Computed values

Zn3Te2Se (space group Imm2), (130)-oriented surface
functional: r2SCAN
E_surf: 0.5 J/m2

BiSn2In (space group Pmmn), (010)-oriented surface
functional: r2SCAN+rVV10
vacuum work function: 4.1 eV